Calculated properties

tetragonal Tl₂HgSiSe₄ (I4̄2m) by HSE06 hybrid DFT => Nv*K* for holes (HSE06) 2.5, minimum effective mass of holes over all directions at the HSE06 level 0.47 mₑ, largest principal hole effective mass (HSE06) 3.86 mₑ, minimum vertical separation between the two highest valence bands near the VBM (HSE06) 0.53 eV, assured HSE06 complexity factor for holes 2.5, assured HSE06 hole DOS effective mass 1.22 mₑ
tetragonal Al₂SbAs (P4̄m2) by HSE06 hybrid DFT => Nv*K* for holes (HSE06) 0.8, minimum effective mass of holes over all directions at the HSE06 level 0.34 mₑ, largest principal hole effective mass (HSE06) 0.57 mₑ, minimum vertical separation between the two highest valence bands near the VBM (HSE06) 0.11 eV, assured HSE06 complexity factor for holes 0.8, assured HSE06 hole DOS effective mass 0.33 mₑ
wurtzite-stannite Cu₂MgSiS₄ by HSE06 hybrid DFT => Nv*K* for holes (HSE06) 1.3, minimum effective mass of holes over all directions at the HSE06 level 0.53 mₑ, largest principal hole effective mass (HSE06) 2.82 mₑ, minimum vertical separation between the two highest valence bands near the VBM (HSE06) 0.14 eV, assured HSE06 complexity factor for holes 1.3, assured HSE06 hole DOS effective mass 1.31 mₑ
Ga2GeS4 (C2/m) by HSE06 hybrid DFT => Nv*K* for holes (HSE06) 4.4, minimum effective mass of holes over all directions at the HSE06 level 0.21 mₑ, largest principal hole effective mass (HSE06) 1.72 mₑ, minimum vertical separation between the two highest valence bands near the VBM (HSE06) 1.64 eV, assured HSE06 complexity factor for holes 1.8, assured HSE06 hole DOS effective mass 0.46 mₑ
chalcopyrite cadmium germanium phosphide (I4̄2d) by HSE06 hybrid DFT => Nv*K* for holes (HSE06) 1.0, minimum effective mass of holes over all directions at the HSE06 level 0.23 mₑ, largest principal hole effective mass (HSE06) 0.46 mₑ, minimum vertical separation between the two highest valence bands near the VBM (HSE06) 0.14 eV, assured HSE06 complexity factor for holes 1.0, assured HSE06 hole DOS effective mass 0.34 mₑ
tetragonal copper(I) azide (I4₁/amd) by HSE06 hybrid DFT => Nv*K* for holes (HSE06) 2.1, minimum effective mass of holes over all directions at the HSE06 level 0.49 mₑ, largest principal hole effective mass (HSE06) 1.13 mₑ, minimum vertical separation between the two highest valence bands near the VBM (HSE06) 0.00 eV, assured HSE06 complexity factor for holes 2.1, assured HSE06 hole DOS effective mass 1.29 mₑ
BaCuSeF (P4/nmm) by HSE06 hybrid DFT => Nv*K* for holes (HSE06) 2.4, minimum effective mass of holes over all directions at the HSE06 level 0.61 mₑ, minimum vertical separation between the two highest valence bands near the VBM (HSE06) 0.12 eV, assured HSE06 complexity factor for holes 2.2, assured HSE06 hole DOS effective mass 1.48 mₑ
tetragonal Cu₂InBS₄ (I4̄) by HSE06 hybrid DFT => Nv*K* for holes (HSE06) 6.3, minimum effective mass of holes over all directions at the HSE06 level 1.19 mₑ, largest principal hole effective mass (HSE06) 1.29 mₑ, minimum vertical separation between the two highest valence bands near the VBM (HSE06) 0.00 eV, assured HSE06 complexity factor for holes 2.6, assured HSE06 hole DOS effective mass 2.40 mₑ
tetragonal bismuth copper oxyselenide (P4/nmm) by HSE06 hybrid DFT => Nv*K* for holes (HSE06) 6.2, minimum effective mass of holes over all directions at the HSE06 level 0.63 mₑ, largest principal hole effective mass (HSE06) 1.40 mₑ, minimum vertical separation between the two highest valence bands near the VBM (HSE06) 0.20 eV, assured HSE06 complexity factor for holes 1.3, assured HSE06 hole DOS effective mass 0.95 mₑ
rhombohedral Ge₈Te₇Se (R3m) by HSE06 hybrid DFT => Nv*K* for holes (HSE06) 9.4, minimum effective mass of holes over all directions at the HSE06 level 0.20 mₑ, largest principal hole effective mass (HSE06) 0.29 mₑ, minimum vertical separation between the two highest valence bands near the VBM (HSE06) 0.12 eV, assured HSE06 complexity factor for holes 5.6, assured HSE06 hole DOS effective mass 0.96 mₑ
trigonal Pb₂GeTeSe₂ (P3m1) by HSE06 hybrid DFT => Nv*K* for holes (HSE06) 3.9, minimum effective mass of holes over all directions at the HSE06 level 0.20 mₑ, largest principal hole effective mass (HSE06) 0.34 mₑ, minimum vertical separation between the two highest valence bands near the VBM (HSE06) 0.36 eV, assured HSE06 complexity factor for holes 2.7, assured HSE06 hole DOS effective mass 0.50 mₑ
orthorhombic CdZn₂Te₂S (Cmc2₁) by HSE06 hybrid DFT => Nv*K* for holes (HSE06) 1.0, minimum effective mass of holes over all directions at the HSE06 level 0.38 mₑ, largest principal hole effective mass (HSE06) 1.54 mₑ, minimum vertical separation between the two highest valence bands near the VBM (HSE06) 0.10 eV, assured HSE06 complexity factor for holes 1.0, assured HSE06 hole DOS effective mass 0.52 mₑ